DFT results

compound  space group  case  method  energy relative to the unstrained cell [meV/atom]  uniaxial stress, positive in tension [GPa]
ordered Cd0.25Hg0.5Zn0.25Te  No. 25  uniaxially strained by -1.2% along [001]  rev-vdW-DF2  0.469  -0.247